Simulation summary

With r2SCAN-D4//ωB97X-D3(BJ), we obtain for gaseous HONO (name: nitrous acid) an ionization energy (adiabatic) of 10.58 eV. With r2SCAN meta-GGA, we obtain for a Zn atom (bonded to 4 O; 3.53 Å from the defect) at an O vacancy (charge 0; the missing O was bonded to 2 In and 1 Ga; nearest metals Ga at 1.5 Å, In at 1.8 Å, In at 2.5 Å, Ga at 3.4 Å and Zn at 3.5 Å) in amorphous In-Ga-Zn oxide (In:Ga:Zn = 3:1:2) (remark: such values missed their lab check; a learned potential made the glass) a zinc-67 quadrupolar coupling C_Q of 12.0 MHz and a quadrupole asymmetry parameter η of 0.83. Calculations on the reaction Al* + 3 F* + HCl(g) → Al vacancy + AlF2Cl(g) + HF(g) at a top Al atom (originally bonded to 5 F) on a-AlF3 (1.39 nm² cell) with RPBE//r2SCAN+rVV10 (remark: r2SCAN+rVV10 missed its lab check on which materials etch; one site of one small amorphous model) yield a ΔE_overall per atom removed of 2.62 eV. Calculations on the reaction Ru(dmbd)(CO)3(g) + 3 HCHO(g) → Ru(s) + CH3CCH(g) + 3 C2H4(g) + 3 CO2(g) (dmbd: 2,3-dimethylbutadiene) with ωB97M-V with measured sublimation enthalpies (remark: this method missed its lab check) yield a reaction enthalpy ΔH at T = 298 K of -0.88 eV. Calculations on the [Cd(C2H3N3)(H2O)5]2+ cation in aqueous media (octahedral, singlet, ligand bound by 1 ring N, protonated at ring N; ligand, in any protonation state: 1,2,4-triazole) with B3LYP-D4/C-PCM with no outer waters yield a Cd–N_ring bond distance of 2.265 Å, a distance from Cd to the nearest coordinated water oxygen of 2.349 Å and a longest Cd–O(aqua) distance of 2.368 Å. Calculations on the pre-reactive complex for the silylation reaction AlH(CH3)2 + SiH2Cl2 → AlH(SiHCl2)(CH3) + CH4 in the gas phase (singlet) with ωB97X-D3(BJ) yield an entropy minus the summed entropies of the isolated reactants, all at 1 bar and 298 K of -152.9 J/(mol K), a bond length d_Al–Cl of the additional bond between the two reacting species of 2.50 Å, a Mayer bond order of the additional Al–Cl bond between the two reactants of 0.34, a bond length d_H–Si of the additional bond between the two reacting species of 2.33 Å, a Mayer bond order of the additional H–Si bond between the two reactants of 0.16 and a q_Hirshfeld (first reactant fragment) of -0.13 e. With scalar-relativistic ωB97M-V, we obtain for an isolated C⁰–S⁰ atom pair (lowest electronic state found, relative to the separate atoms) (remark: not checked against measurements) an E_int at R = 0.8 Å of 64.15 eV, an E_int at R = 0.9 Å of 34.70 eV, an E_int at R = 1 Å of 16.01 eV, an E_int at R = 1.1 Å of 4.751 eV, an E_int at R = 1.2 Å of -1.745 eV and an E_int at R = 1.3 Å of -5.251 eV. With LAK on r2SCAN geometries, we obtain for an O atom (bonded to 3 In; 2.62 Å from the defect) at an O vacancy (charge +2; the missing O was bonded to 4 In; nearest metals In at 2.2 Å, In at 2.3 Å, In at 2.3 Å, In at 2.7 Å and In at 3.6 Å) in amorphous In2O3 (remark: such values missed their lab check; a learned potential made the glass; includes a lasting rearrangement of the glass) a ¹⁷O quadrupolar coupling constant C_Q of 1.88 MHz. With r2SCAN meta-GGA, we obtain for Ag at the Σ11 [1-10] symmetric tilt grain boundary with (113) boundary plane in fcc Ir (substituting for Ir, 8.16 solute atoms per nm²) a shortest Ag–Ag interatomic distance of 2.72 Å, a minimum Ag-Ir distance of 2.75 Å, a Bader charge of the Ag solute of 0.19 e and a GB expansion along the plane normal, referenced to the clean GB of 0.12 Å. Calculations on a dangling-bond center on nitrogen bonded to two silicon atoms in the interfacial region of SiO2 on Si3N4 (0.4 Å into the amorphous Si3N4 from interface 1) with r2SCAN meta-GGA (remark: one site in one model; shallow levels aren't counted) yield a stable charge state at the a-Si3N4 VBM of 0.00 e and a q at EF = E_CBM of amorphous Si3N4 of -1 e. Calculations on As on N's site in beta-Si3N4 (P63/m) (charge +1, spin 1/2, on the N site with 3 Si at a mean 1.73 Å, about C3h symmetry, nucleus: Si with 3 N at 1.70 to 1.71 Å and 1 As at 2.18 Å, 2.18 Å from the atom with the most spin, mean of 3 alike) with r2SCAN on HSE06 geometries (remark: this charge is never the stable one) yield a spin-up minus spin-down electron count in the atom's Voronoi cell of 0.010 electrons. With RPBE//r2SCAN+rVV10, we obtain for the reaction Hf(OtBu)4 → C16H35HfO4* + H* (by C-H scission; Hf(OtBu)4 = tetrakis(tert-butoxo)hafnium) on pristine C54-TiSi2(001) (1.57 nm² cell) (remark: not checked against measurements; the slab has a lower form) a reaction energy to the adsorbed products, relative to the separated reactants of 1.56 eV. Calculations on an O atom (bonded to 2 In and 1 Zn; 2.80 Å from the defect) at an O vacancy holding one H (charge -1; as H on metal; the missing O was bonded to 1 In, 1 Ga and 2 Zn; nearest metals Ga at 1.9 Å, Zn at 2.4 Å, Zn at 2.5 Å, In at 2.9 Å and Ga at 3.4 Å) in InGaZnO4 quenched into the amorphous state at 270 K ps⁻¹ with r2SCAN meta-GGA (remark: not checked against measurements; a learned potential made the glass; it may ionize in a larger cell; metals trap two of the electrons, and in HSE06 such forms are almost never as stable as charge +1; without the cell's charged background, about 0.2 eV higher per unit of positive charge; with the core hole its sign may differ) yield an O 1s BE shift (initial state only) vs. mean O BE of the defect-free film of -0.59 eV and a defect-induced initial-state shift in the O 1s binding energy of the same atom of 0.08 eV. With HSE06 on r2SCAN+rVV10 geometries, we obtain for layered hexagonal phase of AlN with a boron cation fraction of 8.33%, constrained to stay flat (clamped to the wurtzite phase's (0001) plane at +1% biaxial strain, one quasi-random Al44B4N48 cell) (remark: not checked against measurements) a relative energy (wurtzite film = 0) of 338.1 meV per formula unit. Calculations on the reaction Si-O + H2O → Si-OH + H-O of one molecule with one Si-O bond in SiO2 in a low-density amorphous state (mean over 3 typical bonds) with r2SCAN+rVV10 (remark: barely checked against measurements; the glass is a bond-switching model; probably about 0.2 eV too low, to judge by coupled cluster on molecules) yield a ΔE‡ (relative to the separated gas molecule and glass) of 1.28 eV and an E_act with respect to the molecule's most favorable state next to the bond of 1.62 eV. With rev-vdW-DF2, we obtain for Ru/Si-terminated CsCl-structured RuSi(110) with adsorbed cyclo[C(CH2CH3)(SiCl2)CHCHCHCH] a shortest Si-Ru distance (adsorbate Si, surface Ru) of 2.37 Å, a minimum Si-Si bond length between adsorbate and surface of 2.79 Å, a shortest Cl-Ru distance (adsorbate Cl, surface Ru) of 2.60 Å, a shortest C-Ru distance (adsorbate C, surface Ru) of 2.24 Å, a maximum C-C bond length within the adsorbate of 1.58 Å and a C–Si bond length in the adsorbate of 1.96 Å.